DFT results

RPBE on rescaled r²SCAN geometries run on MoSi2 in I4/mmm, tetragonal, one O atom captured by the Si monovacancy, O coordinated by 2 Si and 1 Mo (remark: not checked against measurements) finished: binding energy of interstitial O to the vacancy (positive if they attract, without zero-point energy) = 1.96 eV, binding energy of interstitial O to the vacancy (positive if they attract, with zero-point energy from r2SCAN) = 1.99 eV